Simulation summary

| compound | system | theory | remark | result |
|---|---|---|---|---|
| interstitial O near the interface of amorphous HfO2 on amorphous InGaZnO4 | 1.8 Å into the amorphous HfO2 from interface 1, bonded to 3 Hf at charge +2, bonded to 1 Ga + 2 Hf + 1 In at charge -2 | r2SCAN | one site in one model; a metastable level in HSE06; the defect moves or rebonds away from this site; its depth differs with its charge; the same calculation in HSE06 missed its lab check | transition level above valence band of amorphous InGaZnO4 (-1/-2) 0.35 eV |
| one Pb atom on a free-standing h-BN sheet, one layer thick, with a 21.8° grain boundary built from 5-7 dislocation cores with B-B bonds | - | HSE06+rVV10 on r2SCAN+rVV10 geometries | the same calculation in r2SCAN+rVV10 missed its lab check | binding energy (at its deepest site, against the free atom, positive if bound) 0.63 eV; energy relative to the free atom (at the transition state for passing through) 6.84 eV; energy relative to an adatom on the pristine sheet (at its deepest site) -0.12 eV; energy relative to an adatom on the pristine sheet (at the transition state for passing through) 7.35 eV |
| F-terminated wurtzite ZnO(10$\bar{1}$0) with 11.9 F/nm² | reaction Zn* + 2 F* + THF(g) → Zn vacancy + ZnF2(THF)(g) at a top Zn atom (originally bonded to 4 F and 1 O), 1.34 nm² surface cell | r2SCAN+rVV10 | not checked against measurements; the surface is metastable, as it has a lower form | overall reaction energy per atom removed 1.86 eV |
| SiH$_2$F$_2$(ads) → SiHF$_2$(ads) + H(ads) on the Mo(110) surface | - | r2SCAN+rVV10//rev-vdW-DF2 | not checked against measurements | reaction energy (each species adsorbed separately) -0.21 eV |